Relaxed structures from a DFT study of Be on In's site next to S on P's site in InP (F-43m)

They can include metastable forms, forms that only their symmetry keeps from distorting, and reference structures, such as a clean host or a free molecule. Many lattices were held, and may come from another functional. Learned potentials proposed many of the starting structures, and made any amorphous part.

A supercell with the defect (1 Be, 107 In, 107 P and 1 S atoms), relaxed in r2SCAN:
216
Lattice="0 0 17.7201 0 17.7203 0 -17.7203 0 0" pbc="T T T"
In -5.912 -0.001 0.001
In -14.85 2.871 0.018
In -11.841 5.88 0.004
In -14.768 8.858 -0.001
In -5.891 11.83 -0.001
In -0.002 11.809 0.002
P -16.431 1.291 1.293
S -1.336 16.385 1.336
P -4.406 1.474 1.449
P -16.247 13.315 1.45
P -10.34 1.478 1.475
P -13.336 4.384 1.46
P -7.374 4.42 1.474
P -1.472 4.421 1.471
P -16.243 7.38 1.475
P -10.348 7.372 1.471
P -4.426 7.377 1.475
P -13.3 10.347 1.474
P -7.375 10.346 1.473
P -1.476 10.33 1.476
P -10.344 13.295 1.475
P -4.396 13.325 1.481
P -13.301 16.249 1.471
P -7.39 16.244 1.476
In -14.835 0.039 2.855
In -2.936 0.029 2.935
In -17.684 2.887 2.855
In -5.889 2.945 2.946
In -11.829 2.951 2.948
In -14.77 5.892 2.948
In -8.859 5.9 2.948
In -2.945 5.896 2.944
In -11.821 8.862 2.948
In -5.903 8.856 2.949
In -14.776 11.832 2.946
In -8.865 11.817 2.949
In -2.949 11.807 2.949
In -17.693 14.785 2.935
In -11.826 14.777 2.944
In -5.914 14.772 2.949
In -8.868 0.005 2.953
In -17.716 8.852 2.953
P -13.332 1.463 4.388
P -7.376 1.475 4.422
P -1.45 1.473 4.406
P -16.258 4.389 4.388
P -10.342 4.425 4.424
P -4.427 4.428 4.426
P -13.296 7.378 4.424
P -7.383 7.381 4.426
P -1.476 7.377 4.426
P -16.246 10.345 4.422
P -10.34 10.338 4.426
P -4.428 10.339 4.428
P -13.292 13.294 4.426
P -7.382 13.292 4.428
P -1.481 13.325 4.395
P -10.344 16.245 4.426
P -4.396 16.239 4.395
P -16.247 16.271 4.405
In -11.839 0.005 5.882
In -5.89 0 5.89
In -14.772 2.95 5.891
In -2.946 2.945 5.888
In -8.859 2.951 5.901
In -17.716 5.882 5.882
In -11.815 5.906 5.905
In -5.906 5.904 5.906
In -14.77 8.862 5.901
In -8.861 8.859 5.901
In -2.95 8.856 5.903
In -11.816 11.814 5.906
In -5.909 11.813 5.907
In 0 11.83 5.89
In -14.776 14.775 5.888
In -8.865 14.771 5.903
In -2.949 14.771 5.913
In -0.002 17.718 5.912
P -16.243 1.477 7.382
P -10.347 1.472 7.372
P -4.422 1.475 7.375
P -13.296 4.425 7.377
P -7.382 4.425 7.382
P -1.475 4.42 7.373
P -16.249 7.374 7.372
P -10.338 7.383 7.383
P -4.426 7.38 7.383
P -13.295 10.338 7.382
P -7.384 10.336 7.384
P -1.473 10.346 7.375
P -16.246 13.298 7.375
P -10.34 13.294 7.383
P -4.428 13.292 7.381
P -13.3 16.246 7.373
P -7.375 16.247 7.375
P -1.476 16.244 7.39
In -14.768 0.001 8.862
In -8.863 0.002 8.862
In -2.953 0.005 8.867
In -11.819 2.95 8.861
In -5.901 2.951 8.858
In 0.001 2.952 8.862
In -14.771 5.902 8.861
In -8.86 5.901 8.86
In -2.948 5.899 8.858
In -17.718 8.858 8.862
In -11.819 8.86 8.86
In -5.902 8.859 8.861
In -14.77 11.819 8.858
In -8.861 11.819 8.861
In -2.95 11.817 8.864
In -17.716 14.767 8.868
In -11.821 14.772 8.858
In -5.903 14.771 8.864
P -13.295 1.476 10.343
P -7.372 1.471 10.346
P -1.475 1.478 10.34
P -16.245 4.425 10.343
P -10.338 4.426 10.338
P -4.424 4.424 10.342
P -13.295 7.383 10.338
P -7.383 7.383 10.337
P -1.471 7.372 10.348
P -16.249 10.348 10.347
P -10.338 10.337 10.337
P -4.426 10.337 10.34
P -13.296 13.296 10.342
P -7.383 13.294 10.339
P -1.476 13.294 10.343
P -16.243 16.245 10.34
P -10.348 16.249 10.348
P -4.426 16.245 10.343
In -17.718 0.002 11.822
In -5.882 0.005 11.838
In -14.774 2.946 11.828
In -8.861 2.95 11.818
In -2.948 2.95 11.829
In -11.815 5.905 11.815
In -5.905 5.906 11.815
In -0.004 5.879 11.841
In -14.771 8.859 11.819
In -8.86 8.86 11.819
In -2.948 8.862 11.821
In -17.715 11.838 11.838
In -11.815 11.815 11.815
In -5.906 11.815 11.816
In -14.77 14.773 11.828
In -8.859 14.772 11.82
In -2.945 14.776 11.824
In -11.841 17.717 11.84
P -16.248 1.473 13.305
P -10.344 1.476 13.294
P -4.388 1.462 13.332
P -13.291 4.43 13.29
P -7.377 4.424 13.296
P -1.46 4.384 13.337
P -16.245 7.377 13.295
P -10.338 7.383 13.294
P -4.424 7.378 13.296
P -13.296 10.343 13.295
P -7.382 10.338 13.295
P -1.474 10.347 13.3
P -16.258 13.332 13.331
P -10.342 13.296 13.295
P -4.427 13.294 13.292
P -7.374 16.246 13.3
P -1.472 16.249 13.299
P -13.336 16.26 13.336
In -8.863 0.002 14.767
In -2.854 0.038 14.835
In -11.829 2.947 14.773
In -5.891 2.949 14.771
In -14.774 5.892 14.774
In -8.862 5.902 14.77
In -2.948 5.891 14.77
In -11.819 8.859 14.77
In -5.901 8.862 14.77
In 0 8.858 14.768
In -14.772 11.83 14.77
In -8.859 11.819 14.769
In -2.946 11.832 14.775
In -11.829 14.773 14.77
In -5.889 14.775 14.775
In -17.684 14.865 14.833
In -14.85 17.702 14.849
In -0.018 2.87 14.85
P -13.305 1.473 16.247
P -7.382 1.477 16.243
P -16.248 4.415 16.247
P -10.344 4.426 16.244
P -13.295 7.378 16.244
P -7.373 7.374 16.249
P -1.475 7.38 16.242
P -16.243 10.338 16.243
P -10.347 10.348 16.249
P -4.422 10.345 16.245
P -7.376 13.299 16.245
P -1.45 13.314 16.247
P -10.34 16.246 16.242
P -4.406 16.271 16.247
P -4.388 4.388 16.258
P -13.332 13.332 16.257
P -1.29 1.288 16.432
P -16.432 16.427 16.429
Be -17.69 0.026 17.694
In -11.822 0.002 17.718
In -2.854 2.885 17.682
In -8.863 2.953 17.718
In -17.718 5.898 17.718
In -5.882 5.882 17.715
In -8.863 8.858 17.718
In -2.953 8.853 17.715
In -11.839 11.838 17.715
In -8.868 14.768 17.715
In -2.936 14.785 17.691
In -14.835 14.865 17.681
